DFT results

- Cd₃ZnSe₄ [P2₁, monoclinic]: r2SCAN+D4 effective mass of electrons 0.10 m₀
- Si5GeN8 [Cc], -2.4% uniaxial strain along [100], other dimensions held: r2SCAN effective mass of electrons 0.52 m₀